Computed values

ensemble Monte Carlo (on r2SCAN's valleys corrected by HSE06) predicts that CaMg$_{2}$As$_{2}$ (No. 164) has a longitudinal electron mobility (∥ E, Monte Carlo, 600 K) of 54 cm²/Vs, a mean electron energy ⟨E⟩ (F = 100 kV/cm, T = 600 K) of 0.117 eV, a mean electron velocity over the first 50 nm of travel (E = 100 kV/cm, T = 600 K) of 0.48 10⁷ cm/s and an electron drift velocity at 100 kV/cm and 600 K of 0.49 10⁷ cm/s.
ensemble Monte Carlo (on r2SCAN's valleys corrected by HSE06) gives Ba$_{2}$HgO$_{3}$ (No. 166) a longitudinal electron mobility (∥ E, Monte Carlo, 600 K) of 2 cm²/Vs, a mean electron energy ⟨E⟩ (F = 100 kV/cm, T = 600 K) of 0.092 eV, a mean electron velocity over the first 50 nm of travel (E = 100 kV/cm, T = 600 K) of 0.02 10⁷ cm/s and an electron drift velocity at 100 kV/cm and 600 K of 0.02 10⁷ cm/s.